DFT results

Formula & Case & Method & Remark & Result \\
\hline
amorphous gallium zinc oxide with an atomic Ga:Zn ratio of 2:1 & Ga atom (bonded to 4 O at 1.83 to 1.87 Å) (the highest in coupling of 3 such), defect-free, melt-quenched sample 6 & r²SCAN & such values missed their lab check; a learned potential made the glass & quadrupole coupling C_Q of ⁷¹Ga 7.3 MHz; field-gradient asymmetry η 0.81 \\
amorphous Ga-Zn oxide (Ga:Zn = 5:1) & Ga atom (bonded to 4 O at 1.80 to 1.89 Å) (the 2nd highest in coupling of 3 such), defect-free, quenched sample 7 & r²SCAN & such values missed their lab check; a learned potential made the glass & quadrupole coupling C_Q of ⁷¹Ga 21.4 MHz; field-gradient asymmetry η 0.27 \\
Ga$_{2}$O$_{3}$ in the amorphous state & Ga atom (bonded to 4 O at 1.80 to 1.91 Å), defect-free, melt-quenched sample 6 & r²SCAN & such values missed their lab check; a learned potential made the glass & quadrupole coupling C_Q of ⁷¹Ga -17.9 MHz; field-gradient asymmetry η 0.39 \\
amorphous 1:4:1 indium-gallium-zinc oxide & Ga atom (bonded to 4 O at 1.84 to 1.85 Å), defect-free, melt-quenched sample 4 & HSE06 on r2SCAN geometries & such values missed their lab check; a learned potential made the glass & quadrupole coupling C_Q of ⁷¹Ga 11.6 MHz \\
InGaZnO$_{4}$ in the amorphous state & Ga atom (bonded to 4 O; 3.25 Å from the defect) at an O vacancy holding one H (charge -1; as H on metal; the missing O was bonded to 2 In, 1 Ga and 1 Zn; nearest metals In at 1.8 Å, Zn at 1.9 Å, Ga at 2.3 Å, In at 2.6 Å and Zn at 3.0 Å) & r²SCAN & such values missed their lab check; a learned potential made the glass; it may ionize in a larger cell; metals trap two of the electrons, and in HSE06 such forms are almost never as stable as charge +1 & quadrupole coupling C_Q of ⁷¹Ga 19.7 MHz; field-gradient asymmetry η 0.47 \\
amorphous In-Ga-Zn oxide (In:Ga:Zn = 5:1:3) & Ga atom (bonded to 4 O; 3.71 Å from the defect) at an O vacancy holding one H (charge +1; as H on metal; the missing O was bonded to 4 In; nearest metals In at 2.0 Å, In at 2.0 Å, In at 2.3 Å, In at 3.6 Å and In at 3.6 Å) & LAK on r2SCAN geometries & such values missed their lab check; a learned potential made the glass & quadrupole coupling C_Q of ⁷¹Ga -16.0 MHz \\
amorphous indium gallium oxide with an atomic In:Ga ratio of 1:5 & Ga atom (bonded to 6 O; 2.67 Å from the defect) at interstitial H (charge +1; as a hydroxyl; nearest metals Ga at 2.5 Å, In at 2.6 Å, Ga at 2.6 Å, In at 2.6 Å and Ga at 2.7 Å) & LAK on r2SCAN geometries & such values missed their lab check; a learned potential made the glass & quadrupole coupling C_Q of ⁷¹Ga 9.2 MHz \\
amorphous indium gallium oxide with an atomic In:Ga ratio of 1:1 & Ga atom (bonded to 4 O; 3.12 Å from the defect) at interstitial H (charge +1; as a hydroxyl; nearest metals Ga at 2.5 Å, In at 2.6 Å, In at 2.9 Å, Ga at 3.1 Å and Ga at 3.2 Å) & r²SCAN & such values missed their lab check; a learned potential made the glass & quadrupole coupling C_Q of ⁷¹Ga 12.7 MHz; field-gradient asymmetry η 0.22 \\
amorphous indium gallium oxide with an atomic In:Ga ratio of 1:2 & Ga atom (bonded to 4 O; 2.86 Å from the defect) at an O vacancy holding one H (charge -1; as H on metal; the missing O was bonded to 3 Ga; nearest metals Ga at 1.9 Å, Ga at 2.2 Å, Ga at 2.5 Å, Ga at 2.5 Å and Ga at 2.9 Å) & LAK on r2SCAN geometries & such values missed their lab check; a learned potential made the glass; metals trap two of the electrons, and in HSE06 such forms are almost never as stable as charge +1; includes a lasting rearrangement of the glass; the sign means little, as η is near 1 & quadrupole coupling C_Q of ⁷¹Ga 18.5 MHz \\
amorphous 2:3:1 indium-gallium-zinc oxide & Ga atom (bonded to 5 O; 3.88 Å from the defect) at an O vacancy holding one H (charge +1; as H on metal; the missing O was bonded to 2 In and 2 Ga; nearest metals Ga at 1.9 Å, Ga at 2.2 Å, In at 2.4 Å, In at 2.4 Å and Zn at 3.5 Å) & r²SCAN & such values missed their lab check; a learned potential made the glass & quadrupole coupling C_Q of ⁷¹Ga 19.9 MHz; field-gradient asymmetry η 0.30 \\
amorphous 4:1:1 indium-gallium-zinc oxide & Ga atom (bonded to 4 O; 3.92 Å from the defect) at interstitial H (charge -1; as H on metal; nearest metals Zn at 1.8 Å, In at 1.8 Å, Zn at 3.2 Å, Ga at 3.4 Å and Ga at 3.7 Å) & HSE06 on r2SCAN geometries & such values missed their lab check; a learned potential made the glass; usually not the lowest form at this charge; includes a lasting rearrangement of the glass & quadrupole coupling C_Q of ⁷¹Ga 23.2 MHz \\
amorphous 3:1:2 indium-gallium-zinc oxide & Ga atom (bonded to 4 O; 3.77 Å from the defect) at interstitial H (charge -1; as H on metal; nearest metals Zn at 1.6 Å, Zn at 1.8 Å, Zn at 3.0 Å, Zn at 3.6 Å and Ga at 3.7 Å) & HSE06 on r2SCAN geometries & such values missed their lab check; a learned potential made the glass; usually not the lowest form at this charge; includes a lasting rearrangement of the glass & quadrupole coupling C_Q of ⁷¹Ga 12.5 MHz \\
amorphous 2:1:1 indium-gallium-zinc oxide & Ga atom (bonded to 5 O at 1.83 to 2.19 Å), defect-free, melt-quenched sample 8 & HSE06 on r2SCAN geometries & such values missed their lab check; a learned potential made the glass & quadrupole coupling C_Q of ⁷¹Ga -20.6 MHz \\
amorphous gallium zinc oxide with an atomic Ga:Zn ratio of 1:1 & Ga atom (bonded to 4 O; 3.25 Å from the defect) at interstitial H (charge -1; as H on metal; nearest metals Zn at 1.6 Å, Zn at 1.7 Å, Ga at 2.8 Å, Ga at 3.3 Å and Zn at 3.4 Å) & r²SCAN & such values missed their lab check; a learned potential made the glass; usually not the lowest form at this charge; includes a lasting rearrangement of the glass & quadrupole coupling C_Q of ⁷¹Ga 12.7 MHz; field-gradient asymmetry η 0.41 \\
amorphous 2:1:3 indium-gallium-zinc oxide & Ga atom (bonded to 4 O; 3.73 Å from the defect) at an O vacancy (charge +2; the missing O was bonded to 2 In and 1 Zn; nearest metals In at 2.3 Å, In at 2.5 Å, Zn at 2.8 Å, Ga at 2.9 Å and Ga at 3.0 Å) & r²SCAN & such values missed their lab check; a learned potential made the glass & quadrupole coupling C_Q of ⁷¹Ga -13.7 MHz; field-gradient asymmetry η 0.46 \\
amorphous indium gallium oxide with an atomic In:Ga ratio of 2:1 & Ga atom (with a share of the trapped electrons; neighbours O at 1.90, 1.97 and 2.02 Å; nearest metal In at 3.17 Å; 1.74 Å from the defect) at an O vacancy (charge 0; the missing O was bonded to 1 In and 2 Ga; nearest metals Ga at 1.7 Å, Ga at 2.0 Å, In at 2.4 Å, In at 2.9 Å and Ga at 3.7 Å) & HSE06 on r2SCAN geometries & such values missed their lab check; a learned potential made the glass; it may ionize in a larger cell & quadrupole coupling C_Q of ⁷¹Ga -17.1 MHz; field-gradient asymmetry η 0.75 \\
amorphous In-Ga-Zn oxide (In:Ga:Zn = 1:3:6) & Ga atom (bonded to 4 O at 1.80 to 1.88 Å), defect-free, quenched sample 7 & r²SCAN & such values missed their lab check; a learned potential made the glass & quadrupole coupling C_Q of ⁷¹Ga -14.5 MHz; field-gradient asymmetry η 0.08 \\
amorphous 1:3:2 indium-gallium-zinc oxide & Ga atom (neighbours O at 1.84, 1.88, 2.05 and 2.08 Å; H at 1.63 Å; nearest metal Zn at 2.89 Å; 1.63 Å from the defect) at an O vacancy holding two H (charge 0; as two H on metals; the missing O was bonded to 2 Ga and 2 Zn; nearest metals Zn at 1.9 Å, Ga at 2.0 Å, Ga at 2.1 Å, Zn at 2.4 Å and Zn at 3.4 Å) & LAK on r2SCAN geometries & such values missed their lab check; a learned potential made the glass & quadrupole coupling C_Q of ⁷¹Ga 17.0 MHz; field-gradient asymmetry η 0.10 \\
amorphous gallium zinc oxide with an atomic Ga:Zn ratio of 1:2 & Ga atom (bonded to 4 O at 1.83 to 1.86 Å) (the highest in coupling of 3 such), defect-free, melt-quenched sample 4 & HSE06 on r2SCAN geometries & such values missed their lab check; a learned potential made the glass & quadrupole coupling C_Q of ⁷¹Ga 18.9 MHz \\
amorphous 2:1:2 indium-gallium-zinc oxide & Ga atom (bonded to 5 O; 3.87 Å from the defect) at an O vacancy holding one H (charge +1; as H on metal; the missing O was bonded to 2 In and 1 Zn; nearest metals In at 2.1 Å, Zn at 2.5 Å, Zn at 2.6 Å, In at 2.7 Å and Zn at 3.2 Å) & r²SCAN & such values missed their lab check; a learned potential made the glass & quadrupole coupling C_Q of ⁷¹Ga -18.5 MHz; field-gradient asymmetry η 0.22 \\